Calculated properties

| formula | space group | case | functional | remark | ΔE_sub [eV] |
|---|---|---|---|---|---|
| Hf₄Co₇Ge₆ | No. 229 | Ni substituting for Co (NiCo) (6-fold site), 1 in 14 | optB88-vdW | doubtful: it includes the strain energy of another functional's geometry | 0.20 |
| TiPdNi₂Ge₂ | No. 99 | Ga substituting for Ge (GaGe) (next to 4 Ni, 4 Pd and 1 Ti), 1 in 8 | DFT (LDA) | doubtful: it includes the strain energy of another functional's geometry | 0.09 |
| YSc3In2N6 | C2 | O substituting for N (site 1 of 3), 1 in 18 | SevenNet-l3i5 (machine-learned potential) | - | -2.67 |
| SrCu2O2 | Fddd | Ga substituting for Cu, 1 in 12 | DFT-PBEsol | - | 0.05 |
| Sr5Bi2O2 | P4/mmm | S substituting for O, 1 in 8 | optB88-vdW | doubtful: it includes the strain energy of another functional's geometry | 1.90 |
| PdCuZn₂ | No. 123 | In substituting for Pd (InPd), 1 in 8 | PET-OMAD-S (machine-learned potential) | - | 1.82 |
| BaSrAg₂Te₂F₂ | No. 99 | H substituting for F (HF), 1 in 8 | PET-MAD-S 1.6 (machine-learned potential) | - | 5.35 |
| In₂SbBi | No. 115 | Tl substituting for In (TlIn), 1 in 16 | BEEF-vdW | doubtful: it includes the strain energy of another functional's geometry | 0.53 |